Calculated properties

At the PBEsol+D3 level, Cd4SeSTe2 in Pm (remark: doubtful: it includes the strain energy of another functional's geometry) shows a mixing energy relative to Cd$_{2}$SeTe and Cd$_{2}$STe in the P3m1 structure of -0.488 meV atom⁻¹.
According to PBEsol, Cd$_{8}$SeS$_{3}$Te$_{4}$ in P3m1, no. 156 has a mixing energy relative to Cd$_{2}$SeTe and Cd$_{2}$STe in the P3m1 structure of -0.107 meV atom⁻¹.